According to r2SCAN ΔSCF, interstitial In in InGaZnO4 (P2/m) (Ga and Zn ordered in rows, charge +3, on the In site with 6 O at 2.17 to 2.23 Å, atom: Zn with 4 O at 1.92 to 2.03 Å, 1 Zn at 2.36 Å and 1 In at 2.90 Å, part of the defect) (remark: such values missed their lab check, which had only other elements) has a core-level Zn 2p binding-energy shift (relative to the perfect crystal) of 1.60 eV, an initial-state part of the Zn 2p shift (relative to the perfect crystal) of 2.09 eV and a final-state (screening) part of the Zn 2p shift (relative to the perfect crystal) of -0.49 eV.